{"compound": "bismuth chromite", "space_group": "Pnma, orthorhombic", "method": "r²SCAN+U", "energy of formation [eV/atom]": -1.85}
{"compound": "CsUVO₆", "space_group": "P2₁/c, monoclinic", "method": "r²SCAN", "bulk modulus [GPa]": 40}
{"compound": "ZrTaC₂(10-14) slab", "space_group": "R-3m, rhombohedral", "method": "RPBE", "adsorption energy of O by RPBE [eV]": 0.166}
{"compound": "Ti3P-type La₃Ge", "method": "r²SCAN", "largest atomic moment [μB]": 0.23, "size of the spin polarisation at Fermi level [%]": 8}